DFT results

| Formula | Space group | Case | Theory | Formation energy [eV] |
|---|---|---|---|---|
| WMo2Pt6 | C2/m | neutral W-on-Mo antisite, 27-atom cell, from the pure elements | DFT-PBEsol | 0.1 |